{"formula": "α-cristobalite SiO2(101) surface with 4.9 single silanol groups per nm²", "case": "band of the rock of CH3 bonded to Si (mixed with the antisymmetric Si-C stretch of CH3 bonded to Si; the 2nd highest in wavenumber of 3 such; 2 modes per cell) at the reacting site before the step O-SiMe3* + HfCl4 → O-HfCl3* + SiMe3Cl (earlier: SiMe3(NMe2) binds at O-H and loses NMe2 as HNMe2), A_cell = 1.6 nm²", "xc": "r2SCAN+rVV10", "remark": "such values missed their lab check in r2SCAN+rVV10", "ω_harm (lowest mode of the band) [cm⁻¹]": 758, "harmonic frequency ω of the band's highest-frequency mode [cm⁻¹]": 768}